Benchmark for NdTeF (P4/nmm)

Lattice constant c
- calculated, PBEsol: 7.486 Å
- lab: 7.345 Å (PbFCl type)

Lattice constant a
- calculated, PBEsol: 4.147 Å
- lab: 4.487 Å (PbFCl type)